Calculated properties

U2O2IBr (P4mm) by r2SCAN+rVV10 → net spin moment 0.0 μB/atom
BaRu6O12 (P4/n) by r2SCAN meta-GGA → net spin moment 0.0 μB/atom
La3P2 (R-3m) by r2SCAN+rVV10 → net spin moment 0.0 μB/atom
CoCrS2 (P-4m2) by r2SCAN+rVV10 → net spin moment 0.0 μB/atom
monoclinic MnSb2S4 (C2/m) by r2SCAN+rVV10 → net spin moment 0.0 μB/atom
Cr2F5 (C2/c) by r2SCAN+U → net spin moment 0.0 μB/atom
C9H6EuN3O7 (P-1) by r2SCAN+rVV10 → net spin moment 0.2 μB/atom
TaMoS4 (Cm) by r2SCAN+rVV10 → net spin moment 0.0 μB/atom